Simulation summary

Crystal, Case, Functional, Remark, Result
GaP, "Cl substitutional on P, neutral, Cl relaxed off the site, 1e20 defects/cm³", r2SCAN + T-matrix and Boltzmann transport, "this method missed its lab check; rough, as an atom is too loosely held to be harmonic", lattice thermal conductivity at 300 K with defect scattering from the mass difference only 103 W/m·K; lattice thermal conductivity at 300 K with defect scattering from force-constant changes only 24.0 W/m·K
Si dangling bond (backed by three Si) with Al in place of the Si near the interface of SiO2 on Si0.75Ge0.25(001) strained to Si, 0.8 Å into the Si0.75Ge0.25 from interface 2, DFT (r2SCAN), one site in one model; shallow levels aren't counted, charge state stable throughout the band gap of Si₀.₇₅Ge₀.₂₅ 0.00 e
otherwise clean GaAs(111)A with the 2×2 reconstruction, "reaction PH3(g) + CH3* → PH2* + CH4(g) (exchange with a surface group; the molecule's H atom bonds to the surface group's C atom, and the rest of the molecule stays on the surface) at a surface Ga atom, a neighbouring As bears H, 1.66 nm² cell", r2SCAN+rVV10, -, "zero-point vibrational contribution to the activation energy out of the adsorbed precursor state -0.08 eV; zero-point energy correction to the transition-state energy relative to the separated reactants -0.02 eV; change in zero-point energy on adsorption, before reaction 0.07 eV; ZPE correction to the reaction energy, separated reactants → separated products 0.06 eV"
amorphous oxide with a metal composition of In:Ga:Zn = 2:1:1, "O atom (bonded to 2 In and 1 Zn; 3.06 Å from the defect) at an O vacancy with one H 3.4 Å away (charge -1; as H on metal; the missing O was bonded to 3 In and 1 Zn; the metals nearest to the vacant site are Ga at 1.6 Å, In at 1.7 Å, In at 2.4 Å, Zn at 3.0 Å and In at 3.6 Å)", HSE06 on r2SCAN geometries, "such values missed their lab check; a learned potential made the glass; metals trap two of the electrons, and in HSE06 such forms are almost never as stable as charge +1", ¹⁷O C_Q 4.43 MHz
amorphous oxide with a metal composition of In:Ga:Zn = 5:1:3, metal atom (of those within 4 Å) whose 1s level changes most at an O vacancy (charge +2), r2SCAN ΔSCF, not checked against measurements; a learned potential made the glass; some sites aren't minima in HSE06; some sites include a lasting rearrangement of the glass, "In 3d XPS BE shift variability between sites where the probed atom is In (1 SD, n = 13) 0.29 eV"
"Ga-La codoped zincblende AlN with 4.17% and 4.17% of the cations replaced, respectively", "stress-free, one quasi-random Al44Ga2La2N48 cell", HSE06 on r2SCAN+rVV10 geometries, not checked against measurements, ΔE vs. wurtzite (B4) 49.0 meV per formula unit
"hydroxylated monoclinic HfO2(001), with 7.6 bridging OH per nm²", "surface O atom (bonded to Mo of the adsorbate; 4.3 Å above the adsorbate-free surface's top heavy atom) beside reacted MoF6 (split into F5MoO (with O from the slab, on Hf) and F (on Hf)), coverage 0.95 per nm²", r2SCAN+rVV10, other products may be lower, O–Mo bond length to the adsorbate 1.66 Å
one Cl atom on free-standing monolayer 1H-WS2 with one S vacancy in the upper face, -, transition-state theory on rev-vdW-DF2 on r2SCAN+rVV10 geometries, "not checked against measurements; bonds of the sheet break open; the atom probably desorbs more easily than it passes; rough, by a factor of ten or more; no tunnelling", "log10 of the penetration rate constant in s⁻¹ from the landing site when arriving from above, 25 °C -112.7; log10 of the penetration rate constant in s⁻¹ from the landing site when arriving from above, 400 °C -42.8"